At the r2SCAN, against HSE06's band edges level, H at an interstitial site (H_i) in SnSr3S (space group Pnma) shows an interstitial hydrogen acceptor energy E_A − E_V of 0.40 eV and a deepest defect level measured from the nearest band edge of 0.40 eV.